{"compound": "orthorhombic IrRu₅Ti₆", "space_group": "#71", "method": "DFT (r2SCAN)", "resistivity times mean free path along worst axis [×10⁻¹⁶ Ω m²]": 21.4}
{"compound": "monoclinic PdCl₄", "space_group": "#15", "method": "r²SCAN+rVV10 shifted to the HSE06 gap", "refractive index at long wavelengths": 2.66, "electronic permittivity": 7.07, "refractive index at 589 nm": 3.72, "birefringence at long wavelengths": 0.212, "birefringence at 589 nm": 0.751, "onset of direct absorption at 1 per μm [eV]": 1.92}
{"compound": "RhPt12Zn3", "space_group": "P4/mmm", "method": "DFT (r2SCAN)", "bulk modulus [GPa]": 243}
{"compound": "monoclinic RhNaF₄", "space_group": "#14", "method": "DFT (r2SCAN)", "electrons per atom (filled shells, Rh 4d)": 7.1, "band centre from the valence band top (filled shells, Rh 4d) [eV]": -1.98, "electrons per atom (filled shells, F 2p)": 5.6, "band centre from the valence band top (filled shells, F 2p) [eV]": -4.32}
{"compound": "trigonal MnMg₂BaH₈", "space_group": "#164", "method": "DFT (r2SCAN)", "energy of formation [eV/atom]": -0.38}
{"compound": "tetragonal Au₃NbZr₄", "space_group": "#123", "method": "DFT (r2SCAN)", "volume [Å³/atom]": 20.0}
{"compound": "monoclinic AlZnNi₃La", "space_group": "#10", "method": "DFT (r2SCAN)", "electrons per atom (filled shells, La 5d)": 2.6, "band centre from the Fermi level (filled shells, La 5d) [eV]": -2.62, "electrons per atom (filled shells, La 4f)": 0.2, "band centre from the Fermi level (filled shells, La 4f) [eV]": -1.86, "electrons per atom (filled shells, Ni 3d)": 8.9, "band centre from the Fermi level (filled shells, Ni 3d) [eV]": -1.81}
{"compound": "H2O", "space_group": "Cmc21", "method": "r²SCAN + SOC", "valence spin splitting [meV]": 1, "conduction spin splitting [meV]": 0.00}
{"compound": "tetragonal SnAu₂Cu₂", "space_group": "#127", "method": "DFT (r2SCAN)", "width of hyperbolic range [eV]": 0.00, "mean interband ε2 from 800 to 2500 nm": 60}
{"compound": "nordgauite (MnAl₂(PO₄)₂F₂·5H₂O)", "method": "r²SCAN+U", "magnetisation [T]": 0.21}
{"compound": "orthorhombic Ag₇SeS₂F₂", "space_group": "#44", "method": "DFT (r2SCAN)", "resistivity times mean free path along worst axis [×10⁻¹⁶ Ω m²]": 167}
{"compound": "Rh2BiSb", "space_group": "P-6m2", "method": "DFT (r2SCAN)", "plasma frequency [eV]": 6.22, "rms Fermi velocity [×10⁵ m/s]": 7.61, "resistivity times mean free path [×10⁻¹⁶ Ω m²]": 10.1, "lowest plasma frequency [eV]": 5.38, "highest plasma frequency [eV]": 6.61, "resistivity times mean free path along best axis [×10⁻¹⁶ Ω m²]": 8.85}